DFT results

[transition-state theory on HSE06-D3(BJ)//r2SCAN+rVV10] amorphous MoO₃ surface bearing 4.1 OH groups per square nanometer, a model of the native oxide on Mo metal, bis(dimethylamino)dimethylsilane adsorbed, surface cell area 1.46 nm² (remark: not checked against measurements; an electron probably moves on adsorption; one patch of a glass that a learned potential made; the adsorbed molecule is an ion): Arrhenius activation energy of molecular desorption (250 °C) = 0.78 eV, log10 of the rate constant of molecular desorption in s⁻¹ (150 °C) = 8.5, log10 of the rate constant of molecular desorption in s⁻¹ (250 °C) = 10.3, log10 of the rate constant of molecular desorption in s⁻¹ (350 °C) = 11.5, log10 of the rate constant of molecular desorption in s⁻¹ (450 °C) = 12.4
[HSE06 on r2SCAN+rVV10 geometries] Hf₀.₅Zr₀.₅O₂:Y,Sc (antipolar Pbca, Y = 3.12% of cations, Sc = 3.12% of cations, compensating V_O = 1.56% of O sites), σ = 0, single SQS configuration, Hf₁₅Zr₁₅YScO₆₃ (remark: not checked against measurements): energy relative to the polar Pca21 phase = -7.0 meV per formula unit
[DFT (r2SCAN)] beta-Si₃N₄, complex of a substitutional magnesium impurity at the silicon site and a nitrogen vacancy, at the N site with 3 Si neighbors (average distance 1.73 Å), spin moment 0 μB in the +1 charge state and 1 μB in the 0 charge state (remark: a lower electronic state was found; one charge is never the lowest (negative U); the carrier changes its orbital on the way; from an extrapolated curve; such barriers missed their lab check, and real ones can be far lower): classical capture barrier from the configuration-coordinate curves (electron capture at charge +1) = 0.52 eV
[rev-vdW-DF2 on r2SCAN+rVV10 geometries] one Rh adatom on free-standing monolayer 1H-MoS₂ with two S vacancies, one per face at the closest possible separation, under 4% biaxial tensile strain (remark: the same calculation in r2SCAN+rVV10 missed its lab check; may not be converged): energy relative to the free atom (at the transition state for passing through) = -4.98 eV, energy relative to an adatom on the pristine sheet (at the transition state for passing through) = -1.42 eV
[scalar-relativistic Hartree-Fock] free pair of neutral zinc and germanium atoms, zero of energy at infinitely separated atoms, lowest electronic state obtained (remark: not checked against measurements): interaction energy (0.6 Å apart) = 839.4 eV, interaction energy (0.7 Å apart) = 485.3 eV, interaction energy (0.8 Å apart) = 293.7 eV, interaction energy (0.9 Å apart) = 172.7 eV, interaction energy (1 Å apart) = 102.9 eV, interaction energy (1.1 Å apart) = 63.74 eV
[r2SCAN+rVV10//rev-vdW-DF2] reaction TaBr5(g) + 9/2 SiH4(g) → TaSi2(s) + 5/2 SiBr2(g) + 9 H2(g) (remark: this method missed its lab check, putting depositions too far uphill): electronic reaction energy = 2.48 eV, reaction free energy with each gas at 1 bar (200 °C) = -1.32 eV, reaction free energy with each gas at 1 bar (300 °C) = -2.04 eV, reaction free energy with each gas at 1 bar (400 °C) = -2.77 eV
[ωB97M-V//r2SCAN+rVV10] β-ZrF₄(1̄11) slab, reaction Zr* + 4 F* + 2 HCOOH(g) → Zr vacancy + ZrF2(HCOO)2(g) + 2 HF(g) at a top Zr atom (originally bonded to 6 F), 1.80 nm² supercell (remark: r2SCAN+rVV10 missed its lab check on which materials etch): overall reaction energy per atom removed = 3.08 eV
[optB88-vdW on rev-vdW-DF2 geometries] bare monoclinic HfO2(001), ordered monolayer of the phosphonic acid C12H27O3P (R-PO(OH)2 → RPO3H* + H*, R = dodecyl, H* on a surface anion), 3.79 molecules per nm², 1 per cell (remark: not checked against measurements; includes a rearrangement of the surface): reaction energy per molecule (from the uncoated surface and the gas, negative if favourable) = -4.88 eV
[transition-state theory on r2SCAN+rVV10] amorphous Si₂N₂O surface terminated with 1.7 NH₂, 3.4 OH and 3.4 NH groups per nm², reaction N-H* + SiCl4 → N-SiCl3* + HCl, 1.18 nm² periodic slab, gas held at 10 Pa (remark: this method missed its lab check on sticking probabilities; its edge-sharing tetrahedra may be unusually reactive; one patch of a glass that a learned potential made; the adsorbed by-product has given its proton to another atom; the slab has a lower form): log10 of the net rate per site in s⁻¹, ignoring competing reactions (150 °C) = -2.0, log10 of the net rate per site in s⁻¹, ignoring competing reactions (250 °C) = -1.8, log10 of the net rate per site in s⁻¹, ignoring competing reactions (350 °C) = -1.6, log10 of the net rate per site in s⁻¹, ignoring competing reactions (450 °C) = -1.5
[DFT (r2SCAN)] monoclinic Ga₂O₃, substitutional silicon impurity at the gallium site, charge +1, at a 4-fold site of Ga, Cs symmetry, local vibrational mode: the 2nd highest of 4 (remark: its lab check passed, but had no case like this): isotope shift of the harmonic wavenumber (³⁰Si in place of ²⁸Si at the defect's Si) = -11.8 cm-1
[harmonic transition-state theory on rev-vdW-DF2] elementary step C₂H₅* + * → CH₃CH* + H* on Mo(321) (remark: this method missed its lab check on barriers): log10 of the forward rate constant in s⁻¹ (200 °C) = 5.7, log10 of the forward rate constant in s⁻¹ (300 °C) = 6.9, log10 of the forward rate constant in s⁻¹ (400 °C) = 7.7, log10 of the backward rate constant in s⁻¹ (300 °C, per site at unit coverages) = 5.4
[r2SCAN with semicore states] reduced-density amorphous InGaZnO₄ (ρ = 5.24 g cm⁻³), O atom (bonded to 1 In, 1 Ga and 1 Zn at 1.77 to 2.09 Å), pristine, quenched model 2 (remark: such values missed their lab check; a learned potential made the glass): quadrupole coupling C_Q of ¹⁷O = 4.39 MHz
[LDA on r2SCAN+rVV10 geometries] ferroelectric Pca2_1 Hf₀.₅Zr₀.₅O₂(001) film sandwiched between W(110) electrodes under short-circuit conditions, 8 cation planes thick, ordered alloy, bcc W strained to fit the film, abrupt single-domain model, polarization counted from cubic fluorite, with Ti in place of all the outermost cations at its top interface, polarized toward the top interface (remark: the same calculation in HSE06 missed its lab check): electron barrier (interface that the polarization points away from) = 1.38 eV, electron barrier (interface that the polarization points toward) = 1.63 eV, hole barrier (interface that the polarization points away from) = 2.63 eV, hole barrier (interface that the polarization points toward) = 2.37 eV
[TASK on r2SCAN geometries] Si3Ge (P-4m2) with Ga on 3.12% of the Ge sites (3.8×10²⁰ cm⁻³), ordered alloy, periodic array of neutral dopants, at the undoped r2SCAN lattice, no spin-orbit coupling (remark: not checked against measurements): number of free holes per dopant = 1
[LAK on r2SCAN geometries] amorphous In-Ga-Zn-O (In:Ga:Zn = 2:1:1), O atom (bonded to 2 Ga and 1 Zn at 1.85 to 2.06 Å), pristine, quenched model 1 (remark: such values missed their lab check; a learned potential made the glass): quadrupole coupling C_Q of ¹⁷O = 4.21 MHz
[DFT-PBEsol] Si-substituted rutile TiO₂ (1 Si_Ti per 8-f.u. cell), coherent (101) epilayer on MoO₂ substrate, SG P1, ideal rutile crystal axes, single domain, 0 K, const. strain (remark: the same calculation in r2SCAN+rVV10 missed its lab check; the cell is polar, so this may be a frozen ferroelectric's response; undoped rutile TiO2 comes out much too soft): permittivity between fields of ±1 MV/cm (normal to the film) = 60.4, polarization induced by 1 MV/cm (normal to the film, in the stiffer sense) = 5.22 μC/cm², energy density stored at 1 MV/cm (normal to the film, in the stiffer sense) = 2.60 J/cm³
[TASK on r2SCAN geometries] InGaZnO₄ in the R3m structure with 25% Hf occupancy of the Ga positions (dopant density 3.1×10²¹ cm⁻³), crystalline, separate Ga and Zn layers, periodic dopants (q = 0), undoped r2SCAN cell, w/o SOC (remark: not checked against measurements): calculated band gap of the undoped host = 2.669 eV
[optB88-vdW//r2SCAN+rVV10] methylated amorphous SiO₂ with 2.8 Si-CH₃/nm² and 1.4 OH/nm² (model of SiOCH), reaction O-H* + WCl5 → O-WCl4* + HCl, surface cell area 1.45 nm² (remark: not checked against measurements; one patch of a glass that a learned potential made; the slab may have a lower form): reaction energy (from the separated reactants to the adsorbed products) = -0.73 eV, reaction energy (from the separated reactants to the separated products) = -0.51 eV, desorption energy of the gaseous product = 0.23 eV
[hybrid DFT (HSE06)] cubic ZnTe, substitutional antimony impurity at the zinc site, using elemental reference phases for the atomic chemical potentials (remark: not checked against measurements): formation energy with Fermi level at valence band top (charge -2) = 7.17 eV
[rev-vdW-DF2//r2SCAN+rVV10] Si(100)-2×1:H, with a single H on every dimer atom, reaction Si-H* + RuCp2 → Si-Ru(C5H5)* + CpH (RuCp2 = bis(cyclopentadienyl)ruthenium), surface cell area 1.18 nm² (remark: r2SCAN+rVV10 missed its lab check on barriers): activation barrier (from the adsorbed state) = 1.72 eV, transition-state energy (relative to the separated reactants) = 1.19 eV
[RPBE//rev-vdW-DF2] the reaction O2* → 2 O* on Rh(211) (remark: not checked against measurements): reaction energy (each species adsorbed separately) = -2.34 eV
[r2SCAN+rVV10] K adatom on free-standing 1H-WS₂ monolayer with a WS_3 vacancy cut from the upper face, one W removed with three of its S neighbours, at the top of the penetration barrier: deformation energy of the sheet = 2.32 eV
[optB88-vdW//rev-vdW-DF2] CH₂C(C)N/MoSi₂(101̄1) (hexagonal phase, Si termination) (remark: the same calculation in rev-vdW-DF2 missed its lab check): formation energy (against CH4(g), NH3(g) and H2(g)) = 3.48 eV
[B2GP-PLYP-D3(BJ)//ωB97X-D3(BJ)] gas-phase dissociative electron attachment e⁻ + CoH(chd) → Co(chd) + H⁻, chd: 1,3-cyclohexadiene (remark: not checked against measurements; spin-contaminated; a ground state's spin is unsure): thermochemical threshold energy at 0 K = 2.59 eV